Computed values

Co3CuInSn in P3m1 by vdW-DF-cx → D(E) averaged from about 0.2 eV below to about 0.2 eV above EF 0.692 states/eV per atom
rhombohedral Ga4Al2N3AsP2 in R3 by MACE-MPA-0 (machine-learned potential) → average volume per atom 15.8 Å^3/atom
Ti3Ru2Ir in I4/mmm, +1.2% biaxial strain in the (001) plane by r²SCAN → D(E) averaged from about 0.4 eV below to about 0.4 eV above EF 0.879 states/eV per atom, strain-induced change in total energy 4.664 meV per atom, average in-plane normal stress (+ tensile, − compressive) 4.509 GPa
tetragonal Hg2SiTe4 in I-42m by vdW-DF2 → C33 38.98 GPa, C44 17.65 GPa, ν_VRH 0.342, longitudinal wave velocity of the polycrystalline aggregate 2.678 km/s, vt (polycrystal) 1.312 km/s, elastic Debye temperature θD 131.8 K